Ba3Sr3Sb2N2 [P63/mmc] / TASK / calculated TASK lowest direct band gap minus fundamental band gap 0.00 eV
K2GeAs2 [Ibam] / TASK / calculated TASK lowest direct band gap minus fundamental band gap 0.02 eV
ZrTeS [P3m1] / TASK / calculated TASK lowest direct band gap minus fundamental band gap 0.47 eV
Cu2MgSiTe4 [I-42m] / TASK / calculated TASK lowest direct band gap minus fundamental band gap 0.20 eV
GeP2S6 [R3] / TASK / calculated TASK lowest direct band gap minus fundamental band gap 0.00 eV
ordered K0.5Na0.5NbO3 [Pm] / TASK / calculated TASK lowest direct band gap minus fundamental band gap 0.39 eV
Ba3Sb2O [Pbam] / TASK / calculated TASK lowest direct band gap minus fundamental band gap 0.08 eV
NaGaS2 [I-42d] / TASK / calculated TASK lowest direct band gap minus fundamental band gap 0.00 eV
chalcopyrite LiGaSe2 / TASK / calculated TASK lowest direct band gap minus fundamental band gap 0.00 eV
KAsO3 [P2_12_12_1] / TASK / calculated TASK lowest direct band gap minus fundamental band gap 0.05 eV
Y2ScN3 [P-3m1] / TASK / calculated TASK lowest direct band gap minus fundamental band gap 0.59 eV
LuCuS2 [P3m1] / TASK / calculated TASK lowest direct band gap minus fundamental band gap 0.80 eV
Zn3ScGaO6 [R3m] / TASK / calculated TASK lowest direct band gap minus fundamental band gap 0.00 eV
InAl2As3 [Cc] / TASK / calculated TASK lowest direct band gap minus fundamental band gap 0.11 eV
Sr3In2P4 [Pnnm] / TASK / calculated TASK lowest direct band gap minus fundamental band gap 0.00 eV
SrCaGe [Pnma] / TASK / calculated TASK lowest direct band gap minus fundamental band gap 0.00 eV